| Crystal | Space group | Method | Theoretical band gap [eV] | experiment |
|---|---|---|---|---|
| CrB-type ZrAl | Cmcm | r2SCAN | 0.00 | band gap = 0 eV (metallic, no gap) |